Crystal  Space group  Functional  Theoretical band gap [eV]
rhombohedral CdRhH6  R-3  HSE  0.00